Computed values

formula  system  method  remark  result
amorphous InGaO_x (In/Ga = 2/1)  O atom (bonded to 2 In and 1 Ga; 2.84 Å from the defect) at interstitial H (charge -1; as a hydroxyl; nearest metals In at 2.5 Å, In at 2.7 Å, In at 2.7 Å, In at 2.7 Å and In at 2.8 Å)  r2SCAN  such values missed their lab check; a learned potential made the glass; metals trap two of the electrons, and in HSE06 such forms are almost never as stable as charge +1; includes a lasting rearrangement of the glass  ¹⁷O quadrupole coupling constant (C_Q) 4.94 MHz; ηQ 0.50
a-InGaZnO (In:Ga:Zn = 2:1:2)  O atom (bonded to 2 In and 2 Zn at 1.96 to 2.20 Å), defect-free quenched configuration #5  HSE06 on r2SCAN geometries  such values missed their lab check; a learned potential made the glass  ¹⁷O quadrupole coupling constant (C_Q) -2.53 MHz
a-InGaZnO (In:Ga:Zn = 3:1:1)  O atom (bonded to 2 In and 1 Ga; to 3 In and 1 Ga without the defect; 2.31 Å from the defect) at an O vacancy (charge +2; the missing O was bonded to 2 In and 1 Ga; nearest metals Ga at 2.1 Å, In at 2.2 Å, In at 2.3 Å, In at 3.2 Å and Zn at 3.3 Å)  LAK on r2SCAN geometries  such values missed their lab check; a learned potential made the glass; includes a lasting rearrangement of the glass  ¹⁷O quadrupole coupling constant (C_Q) 4.44 MHz
amorphous Ga2O3  O atom (bonded to 3 Ga; to 4 Ga without the defect; 2.42 Å from the defect) at an O vacancy (charge +2; the missing O was bonded to 3 Ga; nearest metals Ga at 1.9 Å, Ga at 1.9 Å, Ga at 2.0 Å, Ga at 3.1 Å and Ga at 3.2 Å)  r2SCAN  such values missed their lab check; a learned potential made the glass  ¹⁷O quadrupole coupling constant (C_Q) 2.88 MHz; ηQ 0.73
amorphous In2O3  O atom (bonded to 5 In; 2.93 Å from the defect) at an O vacancy with one H 2.1 Å away (charge -1; as H on metal; the missing O was bonded to 3 In; the metals nearest to the vacant site are In at 1.6 Å, In at 1.8 Å, In at 2.1 Å, In at 3.6 Å and In at 3.8 Å)  HSE06 on r2SCAN geometries  such values missed their lab check; a learned potential made the glass; it may ionize in a larger cell; metals trap two of the electrons, and in HSE06 such forms are almost never as stable as charge +1  ¹⁷O quadrupole coupling constant (C_Q) 1.47 MHz
a-InGaZnO (In:Ga:Zn = 2:3:1)  O atom (bonded to 2 Ga and 1 Zn at 1.87 to 1.98 Å), defect-free quenched configuration #7  HSE06 on r2SCAN geometries  such values missed their lab check; a learned potential made the glass  ¹⁷O quadrupole coupling constant (C_Q) 5.92 MHz
amorphous GaZnO_x (Ga/Zn = 1/1)  O atom (neighbours Ga at 1.79 Å (which has 4 O), Ga at 1.84 Å (4 O), Zn at 2.00 Å (5 O); 3.18 Å from the defect) at an O vacancy holding one H (charge +1; as H on metal; the missing O was bonded to 2 Ga and 1 Zn; nearest metals Ga at 1.8 Å, Zn at 2.1 Å, Ga at 2.8 Å, Zn at 2.9 Å and Ga at 3.2 Å)  HSE06 on r2SCAN geometries  such values missed their lab check; a learned potential made the glass  ¹⁷O quadrupole coupling constant (C_Q) 5.67 MHz; ηQ 0.60
amorphous InGaO_x (In/Ga = 1/1)  O atom (bonded to 3 In; 3.16 Å from the defect) at interstitial H (charge -1; as H on metal; nearest metals Ga at 1.7 Å, Ga at 2.0 Å, In at 3.1 Å, In at 3.1 Å and In at 3.3 Å)  LAK on r2SCAN geometries  such values missed their lab check; a learned potential made the glass; usually not the lowest form at this charge  ¹⁷O quadrupole coupling constant (C_Q) 5.67 MHz
amorphous GaZnO_x (Ga/Zn = 1/2)  O atom (bonded to 1 Ga and 3 Zn; 3.29 Å from the defect) at an O vacancy holding one H (charge -1; as H on metal; the missing O was bonded to 2 Ga and 1 Zn; nearest metals Zn at 1.8 Å, Ga at 1.9 Å, Ga at 2.1 Å, Zn at 2.7 Å and Ga at 3.4 Å)  HSE06 on r2SCAN geometries  such values missed their lab check; a learned potential made the glass; metals trap two of the electrons, and in HSE06 such forms are almost never as stable as charge +1  ¹⁷O quadrupole coupling constant (C_Q) -3.10 MHz
amorphous GaZnO_x (Ga/Zn = 5/1)  O atom (bonded to 3 Ga; 2.86 Å from the defect) at an O vacancy with one H 2.2 Å away (charge -1; as H on metal; the missing O was bonded to 2 Ga and 1 Zn; the metals nearest to the vacant site are Ga at 1.6 Å, Ga at 1.7 Å, Zn at 2.4 Å, Ga at 3.0 Å and Ga at 3.1 Å)  HSE06 on r2SCAN geometries  such values missed their lab check; a learned potential made the glass; metals trap two of the electrons  ¹⁷O quadrupole coupling constant (C_Q) 6.00 MHz
amorphous InGaO_x (In/Ga = 1/5)  O atom (bonded to 3 Ga; 2.77 Å from the defect) at an O vacancy (charge 0; the missing O was bonded to 3 Ga; nearest metals Ga at 1.5 Å, Ga at 1.7 Å, Ga at 1.9 Å, Ga at 3.6 Å and Ga at 3.6 Å)  LAK on r2SCAN geometries  such values missed their lab check; a learned potential made the glass; the sign means little, as η is near 1  ¹⁷O quadrupole coupling constant (C_Q) 4.11 MHz
a-InGaZnO (In:Ga:Zn = 1:2:1)  O atom (bonded to 2 In and 1 Ga; 2.90 Å from the defect) at an O vacancy holding one H (charge +1; as H on metal; the missing O was bonded to 1 In and 2 Ga; nearest metals Ga at 1.6 Å, Ga at 2.8 Å, In at 2.8 Å, In at 2.9 Å and Zn at 3.2 Å)  r2SCAN  such values missed their lab check; a learned potential made the glass  ¹⁷O quadrupole coupling constant (C_Q) 4.69 MHz; ηQ 0.36
amorphous InZnO_x (In/Zn = 2/1)  O atom (bonded to 2 In and 2 Zn; 3.92 Å from the defect) at two interstitial H from a split H2 (charge 0; as one H on metal and a hydroxyl; the metals nearest to either H are Zn at 1.8 Å, In at 2.0 Å, Zn at 2.5 Å, In at 2.6 Å and In at 2.6 Å)  LAK on r2SCAN geometries  such values missed their lab check; a learned potential made the glass  ¹⁷O quadrupole coupling constant (C_Q) -3.41 MHz
amorphous In-Ga-Zn oxide (In:Ga:Zn = 5:1:6)  O atom (bonded to 4 In; to 3 In without the defect; 3.04 Å from the defect) at an O vacancy (charge 0; the missing O was bonded to 3 In; nearest metals In at 1.5 Å, In at 2.2 Å, In at 2.6 Å, In at 3.5 Å and Zn at 3.5 Å)  r2SCAN  such values missed their lab check; a learned potential made the glass; includes a lasting rearrangement of the glass  ¹⁷O quadrupole coupling constant (C_Q) -2.98 MHz; ηQ 0.73
amorphous In-Zn oxide (In:Zn = 1:2)  O atom (bonded to 1 In and 3 Zn; 3.07 Å from the defect) at an O vacancy (charge +2; the missing O was bonded to 2 In and 2 Zn; nearest metals In at 2.4 Å, Zn at 2.5 Å, Zn at 2.7 Å, In at 2.8 Å and Zn at 2.9 Å)  LAK on r2SCAN geometries  such values missed their lab check; a learned potential made the glass; includes a lasting rearrangement of the glass  ¹⁷O quadrupole coupling constant (C_Q) -1.39 MHz
a-InGaZnO (In:Ga:Zn = 3:2:1)  O atom (bonded to 1 In, 1 Ga and 1 Zn; 2.93 Å from the defect) at an O vacancy holding one H (charge +1; as H on metal; the missing O was bonded to 1 In, 1 Ga and 2 Zn; nearest metals In at 2.0 Å, Zn at 2.1 Å, Zn at 2.3 Å, Ga at 2.5 Å and In at 3.6 Å)  r2SCAN  such values missed their lab check; a learned potential made the glass; includes a lasting rearrangement of the glass  ¹⁷O quadrupole coupling constant (C_Q) 4.43 MHz; ηQ 0.88
amorphous InGaO_x (In/Ga = 1/2)  O atom (bonded to 2 In and 1 Ga; 3.10 Å from the defect) at an O vacancy with one H 3.4 Å away (charge +1; as H on metal; the missing O was bonded to 1 In and 3 Ga; the metals nearest to the vacant site are Ga at 1.8 Å, Ga at 2.0 Å, Ga at 2.2 Å, In at 2.7 Å and Ga at 3.3 Å)  r2SCAN  such values missed their lab check; a learned potential made the glass  ¹⁷O quadrupole coupling constant (C_Q) 3.71 MHz; ηQ 0.47
amorphous InZnO_x (In/Zn = 1/3)  O atom (bonded to 4 Zn; 2.99 Å from the defect) at interstitial H (charge +1; as a hydroxyl; nearest metals Zn at 2.3 Å, Zn at 2.5 Å, Zn at 2.5 Å, Zn at 2.5 Å and In at 2.6 Å)  LAK on r2SCAN geometries  such values missed their lab check; a learned potential made the glass  ¹⁷O quadrupole coupling constant (C_Q) -1.84 MHz
amorphous InZnO_x (In/Zn = 1/1)  O atom (bonded to 2 In and 2 Zn; 3.61 Å from the defect) at an O vacancy holding two H (charge +2; as one H on metal and a hydroxyl; the missing O was bonded to 3 In and 1 Zn; nearest metals Zn at 1.8 Å, In at 2.2 Å, In at 2.3 Å, In at 2.8 Å and In at 3.0 Å)  HSE06 on r2SCAN geometries  such values missed their lab check; a learned potential made the glass  ¹⁷O quadrupole coupling constant (C_Q) 1.87 MHz
amorphous In-Zn oxide (In:Zn = 1:5)  O atom (bonded to 1 In and 3 Zn; 3.07 Å from the defect) at an O vacancy (charge +2; the missing O was bonded to 1 In and 2 Zn; nearest metals In at 2.1 Å, Zn at 2.3 Å, Zn at 2.4 Å, Zn at 3.1 Å and Zn at 3.1 Å)  LAK on r2SCAN geometries  such values missed their lab check; a learned potential made the glass  ¹⁷O quadrupole coupling constant (C_Q) 3.94 MHz
a-InGaZnO (In:Ga:Zn = 2:1:3)  O atom (bonded to 2 In, 1 Ga and 1 Zn at 1.98 to 2.25 Å), defect-free quenched configuration #5  HSE06 on r2SCAN geometries  such values missed their lab check; a learned potential made the glass  ¹⁷O quadrupole coupling constant (C_Q) -2.30 MHz
amorphous InGaZnO4  O atom (bonded to 1 In, 1 Ga and 2 Zn; to 1 In, 1 Ga and 1 Zn without the defect; 2.89 Å from the defect) at an O vacancy with one H 2.1 Å away (charge -1; as H on metal; the missing O was bonded to 1 Ga and 2 Zn; the metals nearest to the vacant site are Zn at 1.4 Å, Ga at 1.6 Å, Zn at 2.8 Å, Zn at 3.4 Å and Zn at 3.6 Å)  LAK on r2SCAN geometries  such values missed their lab check; a learned potential made the glass; metals trap two of the electrons, and in HSE06 such forms are almost never as stable as charge +1  ¹⁷O quadrupole coupling constant (C_Q) 3.60 MHz
amorphous InZnO_x (In/Zn = 5/1)  O atom (of a hydroxyl; neighbours Zn at 1.97 Å (which has 5 O), In at 2.18 Å (5 O); H at 0.974 Å; 0.97 Å from the defect) at interstitial H (charge -1; as a hydroxyl; nearest metals Zn at 2.5 Å, In at 2.6 Å, In at 2.6 Å, In at 2.7 Å and In at 3.1 Å)  HSE06 on r2SCAN geometries  such values missed their lab check; a learned potential made the glass; it may ionize in a larger cell; metals trap two of the electrons, and in HSE06 such forms are almost never as stable as charge +1; includes a lasting rearrangement of the glass; the sign means little, as η is near 1  ¹⁷O quadrupole coupling constant (C_Q) 6.11 MHz; ηQ 0.82
a-InGaZnO (In:Ga:Zn = 1:1:2)  O atom (bonded to 1 Ga and 2 Zn; 3.76 Å from the defect) at an O vacancy holding one H (charge -1; as H on metal; the missing O was bonded to 1 In, 1 Ga and 1 Zn; nearest metals Ga at 1.7 Å, In at 2.2 Å, Zn at 2.4 Å, Zn at 3.1 Å and Zn at 3.2 Å)  r2SCAN  such values missed their lab check; a learned potential made the glass; it may ionize in a larger cell; metals trap two of the electrons, and in HSE06 such forms are almost never as stable as charge +1  ¹⁷O quadrupole coupling constant (C_Q) 4.19 MHz; ηQ 0.38
amorphous GaZnO_x (Ga/Zn = 2/1)  O atom (bonded to 2 Ga and 1 Zn; 3.47 Å from the defect) at an O vacancy (charge +2; the missing O was bonded to 2 Ga and 1 Zn; nearest metals Zn at 1.8 Å, Ga at 2.1 Å, Ga at 2.6 Å, Zn at 3.0 Å and Ga at 3.3 Å)  r2SCAN  such values missed their lab check; a learned potential made the glass  ¹⁷O quadrupole coupling constant (C_Q) 4.25 MHz; ηQ 0.54
a-InGaZnO (In:Ga:Zn = 1:4:1)  O atom (bonded to 1 In and 3 Ga; 2.42 Å from the defect) at interstitial H (charge -1; as a hydroxyl; nearest metals Ga at 2.3 Å, Zn at 2.6 Å, Ga at 2.6 Å, In at 2.8 Å and Zn at 2.9 Å)  HSE06 on r2SCAN geometries  such values missed their lab check; a learned potential made the glass; metals trap two of the electrons, and in HSE06 such forms are almost never as stable as charge +1; includes a lasting rearrangement of the glass  ¹⁷O quadrupole coupling constant (C_Q) -2.66 MHz
amorphous GaZnO_x (Ga/Zn = 1/5)  O atom (bonded to 4 Zn; 3.99 Å from the defect) at interstitial H (charge +1; as a hydroxyl; nearest metals Zn at 2.3 Å, Zn at 2.3 Å, Zn at 2.4 Å, Zn at 2.6 Å and Zn at 2.9 Å)  HSE06 on r2SCAN geometries  such values missed their lab check; a learned potential made the glass  ¹⁷O quadrupole coupling constant (C_Q) 1.67 MHz
a-InGaZnO (In:Ga:Zn = 1:1:4)  O atom (bonded to 2 Ga and 1 Zn at 1.84 to 1.96 Å), defect-free quenched configuration #5  HSE06 on r2SCAN geometries  such values missed their lab check; a learned potential made the glass  ¹⁷O quadrupole coupling constant (C_Q) 4.81 MHz
a-InGaZnO (In:Ga:Zn = 1:3:6)  O atom (bonded to 1 In, 1 Ga and 1 Zn; 2.63 Å from the defect) at an O vacancy holding one H (charge -1; as H on metal; the missing O was bonded to 1 Ga and 3 Zn; nearest metals Zn at 1.5 Å, Ga at 1.7 Å, Zn at 2.0 Å, Zn at 2.3 Å and Ga at 3.5 Å)  LAK on r2SCAN geometries  such values missed their lab check; a learned potential made the glass; metals trap two of the electrons, and in HSE06 such forms are almost never as stable as charge +1  ¹⁷O quadrupole coupling constant (C_Q) 4.68 MHz